Within PBEsol, the band of the rock of CH3 bonded to Si (the highest in wavenumber of 3 such; 3 modes per cell) at the reacting site before the step O-SiMe3* + HfCl4 → O-HfCl3* + SiMe3Cl (earlier: SiMe3(NMe2) binds at O-H and loses NMe2 as HNMe2) on Q³ α-cristobalite SiO2(101) surface (4.9 SiOH nm⁻²) (cell area 1.6 nm²) (remark: not checked against measurements) is found to have an IR band intensity per simulation cell (electric field along the surface normal) of 40 km/mol.